Calculated properties

We ran PBEsol ΔSCF on r2SCAN+rVV10 geometries on an F atom (bonded to 2 Al of the surface) of reacted SnF4 (split into F3HOSn (with OH from the slab, on O) and F (on Al)) on hydroxylated α-Al2O3(0001) surface with 15.3 bridging OH groups per nm² (coverage 0.73 per nm²) (remark: not checked against measurements; other products may be lower) and found that its F 1s core-level shift (CLS) from the line of F bound to Sn in gas-phase SnF4 is -3.48 eV.
When an F atom (bonded to 3 Hf of the surface) of reacted ClF3 (split into ClF (on O) and 2 × F (on Hf)) on bare monoclinic HfO2(-111) (coverage 0.76 per nm²) is calculated with r2SCAN ΔSCF on r2SCAN+rVV10 geometries (remark: not checked against measurements; other products may be lower), the F 1s BE shift (ref. average of the inequivalent Cl-bonded F atoms in ClF3 gas) is -2.40 eV, the initial-state part of the F 1s shift (relative to F bonded to Cl in gaseous ClF3, the mean over its unlike such atoms) is -1.11 eV and the final-state (screening) part of the F 1s shift (relative to F bonded to Cl in gaseous ClF3, the mean over its unlike such atoms) is -1.29 eV.
When an F atom (bonded to Si; accepting an H bond from O; one of 2 alike) of intact adsorbed SiF2 on α-cristobalite SiO2(101) slab with single (Q3) silanols at a coverage of 4.9 nm⁻² (coverage 0.61 per nm²) is calculated with HSE06 ΔSCF on r2SCAN+rVV10 geometries (remark: not checked against measurements; at best metastable, as a reacted form is lower), the F 1s core-level shift (CLS) from the line of F bound to Si in gas-phase SiF2 is -1.45 eV.
We ran PBEsol ΔSCF on r2SCAN+rVV10 geometries on an F atom (bonded to Si of the surface; one of 2 alike) of reacted XeF2 (split into Xe (with no bond to the surface) and 2 × F (on Si)) on Si(110), with one H on each top Si atom (coverage 0.80 per nm²) (remark: not checked against measurements; other products may be lower) and found that its F 1s core-level shift (CLS) from the line of F bound to Xe in gas-phase XeF2 is -1.46 eV.